- tetragonal mercury(I) fluoride (space group I4/mmm), at 0.5 gigapascals: rev-vdW-DF2 lowest optical phonon at the zone centre (negative if imaginary) 43.66 cm⁻¹
- Zn4SnSiO8 (space group P3m1): rigid-ion Morse (force field) lowest optical phonon at the zone centre (negative if imaginary) -79.70 cm⁻¹
- alpha-niobium dioxide, at 3 gigapascals: PET-MAD-S 1.6 (machine-learned potential) lowest optical phonon at the zone centre (negative if imaginary) 55.03 cm⁻¹
- orthorhombic Ge3 O4 (space group Pbam), +2.25% shear deformation between [100] and [010]: PBEsol energy relative to the unstrained cell 1.085 meV/atom, shear stress 1.208 GPa
- trigonal Co1 Ir2 Si3 Ti3 (space group P3m1): vdW-DF density of states within about 0.2 eV of the Fermi level 0.689 states/eV per atom
- tetragonal As1 La1 P1 Ru2 (space group I4mm): PET-OMat-S (machine-learned potential) volume 18 Å³ per atom
- orthorhombic Cl10 Cs1 P2 Rb3 (space group Pmm2): PBEsol formation energy -1.4 eV per atom
- rhombohedral Al1 C3 Nb2 Ti1 (space group R3m): OFR2 (remark: doubtful: it includes the strain energy of another functional's geometry) formation energy -0.4 eV per atom